Simulation summary

Compound & Case & Theory & Electron affinity (EA) [eV] \\
\hline
VReS₄ & free-standing 2D crystal, -1% biaxial strain in its plane & hybrid DFT (HSE06) & 4.26 \\
ordered Bi$_{2}$Te$_{1.5}$Se$_{1.5}$ & nanosheet & PBE0@PBE & 4.36 \\